Computed values

r2SCAN+U predicts that BaTbCuO₂(BO₃) (No. 100) (remark: without scattering by spins) has a BTE-calculated LTC along the a axis at 300 K using r2SCAN+U of 4.33 W/(m·K), a r2SCAN+U phonon thermal conductivity in the b direction at 300 K from the Boltzmann transport equation of 4.33 W/(m·K), a c-axis lattice thermal conductivity at 300 K from the Boltzmann transport equation with r2SCAN+U of 1.86 W/(m·K), a lattice thermal conductivity along the most conductive direction at 300 K (BTE, r2SCAN+U) of 4.33 W/(m·K) and an average κL at 300 K without isotope scattering (r2SCAN+U, phonon BTE) of 3.55 W/(m·K). r2SCAN+U predicts that Mg₂FeNb₂O₈ (No. 15) (remark: without scattering by spins) has a BTE-calculated LTC along the a axis at 300 K using r2SCAN+U of 4.03 W/(m·K), a r2SCAN+U phonon thermal conductivity in the b direction at 300 K from the Boltzmann transport equation of 4.45 W/(m·K), a c-axis lattice thermal conductivity at 300 K from the Boltzmann transport equation with r2SCAN+U of 5.63 W/(m·K), a lattice thermal conductivity along the most conductive direction at 300 K (BTE, r2SCAN+U) of 5.80 W/(m·K) and an average κL at 300 K without isotope scattering (r2SCAN+U, phonon BTE) of 4.72 W/(m·K). r2SCAN+U gives AgCrO₄ (No. 2) (remark: without scattering by spins) a BTE-calculated LTC along the a axis at 300 K using r2SCAN+U of 2.09 W/(m·K), a r2SCAN+U phonon thermal conductivity in the b direction at 300 K from the Boltzmann transport equation of 2.08 W/(m·K), a c-axis lattice thermal conductivity at 300 K from the Boltzmann transport equation with r2SCAN+U of 1.72 W/(m·K), a lattice thermal conductivity along the most conductive direction at 300 K (BTE, r2SCAN+U) of 3.62 W/(m·K) and an average κL at 300 K without isotope scattering (r2SCAN+U, phonon BTE) of 2.37 W/(m·K). r2SCAN+U gives BiMnO3 (C2/c) (remark: without scattering by spins) a BTE-calculated LTC along the a axis at 300 K using r2SCAN+U of 2.82 W/(m·K), a r2SCAN+U phonon thermal conductivity in the b direction at 300 K from the Boltzmann transport equation of 2.31 W/(m·K), a c-axis lattice thermal conductivity at 300 K from the Boltzmann transport equation with r2SCAN+U of 2.41 W/(m·K), a lattice thermal conductivity along the most conductive direction at 300 K (BTE, r2SCAN+U) of 3.00 W/(m·K) and an average κL at 300 K without isotope scattering (r2SCAN+U, phonon BTE) of 2.56 W/(m·K). r2SCAN+U+rVV10 gives Sr2CuTeO6 (I4/m) (remark: without scattering by spins) a BTE-calculated LTC along the a axis at 300 K using r2SCAN+U of 3.55 W/(m·K), a r2SCAN+U phonon thermal conductivity in the b direction at 300 K from the Boltzmann transport equation of 3.55 W/(m·K), a c-axis lattice thermal conductivity at 300 K from the Boltzmann transport equation with r2SCAN+U of 2.82 W/(m·K), an average κL at 300 K without isotope scattering (r2SCAN+U, phonon BTE) of 3.32 W/(m·K) and a lattice thermal conductivity along the most conductive direction at 300 K (BTE, r2SCAN+U) of 3.55 W/(m·K). r2SCAN+U gives La₂MgNiO₆ (No. 148) a BTE-calculated LTC along the a axis at 300 K using r2SCAN+U of 2.73 W/(m·K), a r2SCAN+U phonon thermal conductivity in the b direction at 300 K from the Boltzmann transport equation of 2.73 W/(m·K), a c-axis lattice thermal conductivity at 300 K from the Boltzmann transport equation with r2SCAN+U of 3.43 W/(m·K), a lattice thermal conductivity along the most conductive direction at 300 K (BTE, r2SCAN+U) of 3.43 W/(m·K), a r2SCAN+U BTE phonon MFP at 50% thermal conductivity accumulation at 300 K of 3.7 nm and an average κL at 300 K without isotope scattering (r2SCAN+U, phonon BTE) of 3.00 W/(m·K). r2SCAN+U gives CoAs₂O₆ (No. 162) (remark: without scattering by spins) a BTE-calculated LTC along the a axis at 300 K using r2SCAN+U of 23.79 W/(m·K), a r2SCAN+U phonon thermal conductivity in the b direction at 300 K from the Boltzmann transport equation of 23.79 W/(m·K), a c-axis lattice thermal conductivity at 300 K from the Boltzmann transport equation with r2SCAN+U of 12.42 W/(m·K), a lattice thermal conductivity along the most conductive direction at 300 K (BTE, r2SCAN+U) of 23.79 W/(m·K) and an average κL at 300 K without isotope scattering (r2SCAN+U, phonon BTE) of 20.02 W/(m·K). r2SCAN+U predicts that BaV₄O₉ (No. 13) (remark: without scattering by spins) has a BTE-calculated LTC along the a axis at 300 K using r2SCAN+U of 2.28 W/(m·K), a r2SCAN+U phonon thermal conductivity in the b direction at 300 K from the Boltzmann transport equation of 4.46 W/(m·K), a c-axis lattice thermal conductivity at 300 K from the Boltzmann transport equation with r2SCAN+U of 4.40 W/(m·K), a lattice thermal conductivity along the most conductive direction at 300 K (BTE, r2SCAN+U) of 4.46 W/(m·K) and an average κL at 300 K without isotope scattering (r2SCAN+U, phonon BTE) of 3.59 W/(m·K). r2SCAN+U gives Bi₂CdMnO₆ (No. 15) (remark: without scattering by spins) a BTE-calculated LTC along the a axis at 300 K using r2SCAN+U of 2.08 W/(m·K), a r2SCAN+U phonon thermal conductivity in the b direction at 300 K from the Boltzmann transport equation of 2.13 W/(m·K), a c-axis lattice thermal conductivity at 300 K from the Boltzmann transport equation with r2SCAN+U of 2.69 W/(m·K), a lattice thermal conductivity along the most conductive direction at 300 K (BTE, r2SCAN+U) of 2.69 W/(m·K) and an average κL at 300 K without isotope scattering (r2SCAN+U, phonon BTE) of 2.29 W/(m·K). r2SCAN+U gives Ni₂GeO₄ (No. 227) (remark: without scattering by spins) a BTE-calculated LTC along the a axis at 300 K using r2SCAN+U of 37.18 W/(m·K), a r2SCAN+U phonon thermal conductivity in the b direction at 300 K from the Boltzmann transport equation of 37.18 W/(m·K), a c-axis lattice thermal conductivity at 300 K from the Boltzmann transport equation with r2SCAN+U of 37.18 W/(m·K), a lattice thermal conductivity along the most conductive direction at 300 K (BTE, r2SCAN+U) of 37.18 W/(m·K) and an average κL at 300 K without isotope scattering (r2SCAN+U, phonon BTE) of 38.44 W/(m·K). r2SCAN+U predicts that Ti₂VO₄ (No. 43) (remark: without scattering by spins) has a BTE-calculated LTC along the a axis at 300 K using r2SCAN+U of 9.66 W/(m·K), a r2SCAN+U phonon thermal conductivity in the b direction at 300 K from the Boltzmann transport equation of 8.41 W/(m·K), a c-axis lattice thermal conductivity at 300 K from the Boltzmann transport equation with r2SCAN+U of 12.86 W/(m·K), a lattice thermal conductivity along the most conductive direction at 300 K (BTE, r2SCAN+U) of 12.86 W/(m·K) and an average κL at 300 K without isotope scattering (r2SCAN+U, phonon BTE) of 10.37 W/(m·K). r2SCAN+U predicts that Nd₃FeO₆ (No. 36) (remark: without scattering by spins) has a BTE-calculated LTC along the a axis at 300 K using r2SCAN+U of 4.07 W/(m·K), a r2SCAN+U phonon thermal conductivity in the b direction at 300 K from the Boltzmann transport equation of 3.60 W/(m·K), a c-axis lattice thermal conductivity at 300 K from the Boltzmann transport equation with r2SCAN+U of 5.51 W/(m·K), a lattice thermal conductivity along the most conductive direction at 300 K (BTE, r2SCAN+U) of 5.51 W/(m·K) and an average κL at 300 K without isotope scattering (r2SCAN+U, phonon BTE) of 4.42 W/(m·K).